{"compound": "tetragonal RbCaSb", "space_group": "P4/nmm", "method": "DFT-r2SCAN", "density [g/cm³]": 3.33, "energy above competing phases [meV/atom]": -97, "cohesive energy [eV/atom]": 2.79}
{"compound": "BaCaAg3", "space_group": "Cmcm", "method": "r2SCAN+rVV10", "density [g/cm³]": 5.97, "energy above competing phases [meV/atom]": 17, "cohesive energy [eV/atom]": 3.04, "states at Fermi level [per eV per atom]": 0.47}
{"compound": "cubic Co2VSi", "space_group": "Fm-3m", "method": "DFT-r2SCAN", "density [g/cm³]": 7.33, "energy above competing phases [meV/atom]": -59, "cohesive energy [eV/atom]": 5.16, "states at Fermi level [per eV per atom]": 0.67}
{"compound": "Cs24Cr7NbO28", "space_group": "P1", "method": "DFT-HSE06", "density [g/cm³]": 4.69, "energy above competing phases [meV/atom]": 19}